We ran PBE+D3 on tetragonal ordered Mg0.5Zn0.5O in I-42d ((100) biaxial strain, ε = -1%) and found that its energy relative to the unstrained cell is 0.647 meV/atom and its mean in-plane stress, positive in tension is -0.975 GPa. We ran PET-OMat-S (machine-learned potential) on Cu2AlGaO4 in Imm2 (-0.5% biaxial strain in the (001) plane) and found that its energy relative to the unstrained cell is 0.644 meV/atom and its mean in-plane stress, positive in tension is -1.984 GPa. We ran MACE-MPA-0 (machine-learned potential) on CrTaS4 in Cmmm (+1.5% uniaxial strain along [010], other dimensions held) and found that its energy relative to the unstrained cell is 1.925 meV/atom and its uniaxial stress, positive in tension is 2.066 GPa. We ran PET-OMat-S+D3(BJ) (machine-learned potential) on rhombohedral BiSb3Se2Te4 in R3m ((0001) biaxial strain, ε∥ = -4.5%, ε⊥ = 0) and found that its energy relative to the unstrained cell is 34.81 meV/atom and its mean in-plane stress, positive in tension is -4.504 GPa. When NaCl-type lithium hydride ((001) biaxial strain, ε = +2%) is calculated with PET-OMAD-S (machine-learned potential), the energy relative to the unstrained cell is 1.976 meV/atom and the mean in-plane stress, positive in tension is 2.001 GPa. We ran PBE on hexagonal MnTe (manganese telluride) in P6_3/mmc ((0001) biaxial strain, ε = -1.2%) (remark: doubtful: it relaxed to a cell whose proportions differ from the given one's by over 8%) and found that its energy relative to the unstrained cell is 1.359 meV/atom and its mean in-plane stress, positive in tension is -0.732 GPa. We ran SevenNet-0 (machine-learned potential) on monoclinic ordered Cd0.5Zn0.5Se0.75Te0.25 in Cm ((001) biaxial strain, ε = -4.5%) and found that its energy relative to the unstrained cell is 20.27 meV/atom and its mean in-plane stress, positive in tension is -2.614 GPa. When orthorhombic ordered Sn0.125Ge0.125Si0.75 in Amm2 (-0.8% [010] uniaxial strain) is calculated with PBE, the energy relative to the unstrained cell is 0.611 meV/atom and the uniaxial stress, positive in tension is -1.087 GPa. When rhombohedral ordered Sn0.25Si0.75 in R3m (-1.5% [0001] uniaxial strain) is calculated with GFN1-xTB (tight binding), the energy relative to the unstrained cell is 2.003 meV/atom and the uniaxial stress, positive in tension is -1.823 GPa. We ran PBEsol on tetragonal Ba2HgCuO4 in P4/mmm ((100) biaxial strain, ε = +2.4%) (remark: doubtful) and found that its energy relative to the unstrained cell is 7.701 meV/atom. When cubic ordered Zn0.25Cd0.75O in P-43m ((001) biaxial strain, ε∥ = +1%, ε⊥ = 0) is calculated with PET-OMat-S+D3(BJ) (machine-learned potential), the energy relative to the unstrained cell is 2.063 meV/atom and the mean in-plane stress, positive in tension is 2.101 GPa. When TaNbCo4 in P-6m2 (+2% biaxial strain in the (0001) plane, other dimensions held) is calculated with PET-OMat-S (machine-learned potential), the energy relative to the unstrained cell is 14.95 meV/atom and the mean in-plane stress, positive in tension is 9.065 GPa. When orthorhombic ordered In0.5Ga0.5Te in I222 ((001) biaxial strain, ε∥ = +1.6%, ε⊥ = 0) is calculated with PBE, the energy relative to the unstrained cell is 2.590 meV/atom and the mean in-plane stress, positive in tension is 0.839 GPa. When Ta6Mo in C2/m (+3% uniaxial strain along [010], other dimensions held) is calculated with EAM (force field), the energy relative to the unstrained cell is 12.99 meV/atom and the uniaxial stress, positive in tension is 7.740 GPa. We ran PET-OMat-S+D3(BJ) (machine-learned potential) on Sn2S3Se in P3m1 (+2% biaxial strain in the (0001) plane, other dimensions held) and found that its energy relative to the unstrained cell is 8.138 meV/atom and its mean in-plane stress, positive in tension is 2.671 GPa. We ran PET-OMAD-S (machine-learned potential) on tetragonal IrRh in P4/mmm ((001) biaxial strain, ε = -0.75%) and found that its energy relative to the unstrained cell is 3.256 meV/atom and its mean in-plane stress, positive in tension is -5.023 GPa. We ran PBE on monoclinic ordered Ge0.5Si0.5O2 in P2_1 (+1% [100] uniaxial strain) and found that its energy relative to the unstrained cell is 0.181 meV/atom and its uniaxial stress, positive in tension is 0.576 GPa. We ran CHGNet 0.3.0 (machine-learned potential) on monoclinic copper germanium sulfide in Cc ((001) biaxial strain, ε = -1%) and found that its energy relative to the unstrained cell is 0.624 meV/atom and its mean in-plane stress, positive in tension is -0.583 GPa. We ran PBEsol on rutile titanium dioxide (+2% [100] uniaxial strain) and found that its energy relative to the unstrained cell is 1.645 meV/atom and its uniaxial stress, positive in tension is 2.796 GPa. We ran MACE-MPA-0 (machine-learned potential) on monoclinic CrFeB8 in P2/m (+1.5% [100] uniaxial strain) and found that its energy relative to the unstrained cell is 2.260 meV/atom and its uniaxial stress, positive in tension is 6.563 GPa. We ran GFN1-xTB (tight binding) on trigonal HfV5CN5 in P3m1 ((0001) biaxial strain, ε = -2.4%) (remark: doubtful: it relaxed to a cell whose proportions differ from the given one's by over 8%) and found that its energy relative to the unstrained cell is 9.904 meV/atom and its mean in-plane stress, positive in tension is -8.742 GPa. We ran PBE on Y2GeSnO7 in Cm (-2.25% biaxial strain in the (010) plane) and found that its energy relative to the unstrained cell is 7.625 meV/atom and its mean in-plane stress, positive in tension is -3.514 GPa. When hexagonal tungsten disilicide ((10-10) biaxial strain, ε∥ = +2.25%, ε⊥ = 0) is calculated with PBEsol, the energy relative to the unstrained cell is 23.41 meV/atom and the mean in-plane stress, positive in tension is 11.90 GPa. When ErNi2Si2 in I4/mmm (+1.5% biaxial strain in the (100) plane) is calculated with PBEsol (remark: doubtful), the energy relative to the unstrained cell is 4.560 meV/atom.